Computed values

compound  space group  case  functional  remark  average electron effective mass [m₀]
SnGe2O6  C222  -  mBJ  -  0.50
3R-WS2  R3m, #160  -  r2SCAN+D3(BJ)  -  0.56
trigonal ordered In0.5Al0.5N  P3m1, #156  +1% biaxial strain in the (0001) plane  LAK  -  0.19
tetragonal KLaSn2O6  I-42m, #121  -  DFT-PBE  -  0.31
rhombohedral ordered In0.2Al0.8P  R3m, #160  +1% uniaxial strain along [0001]  DFT-PBEsol  -  0.33
rhombohedral Sr4PtO6  R-3c, #167  -2% uniaxial strain along [1-100]  DFT-PBEsol  doubtful  2.11
ScAl2GaO6  R3  +3.38% shear strain between [1-100] and [0001]  DFT (LDA)  -  0.45
monoclinic AuCuIn2O4  C2/m, #12  -  vdW-DF  -  0.52
rhombohedral ordered Zn0.5Cd0.5Ge0.5Si0.5O3  R3, #146  +3% uniaxial strain along [0001], other dimensions held  DFT-PBEsol  -  0.25
monoclinic ScSb3SeTe5  Pm, #6  -  PBE+D3(BJ)  -  0.24
orthorhombic Cu2HOI  Pnma, #62  -  PBE+D4  -  0.23
orthorhombic TaVO5  Pmm2, #25  +3% shear strain between [010] and [001]  DFT-r2SCAN  -  2.25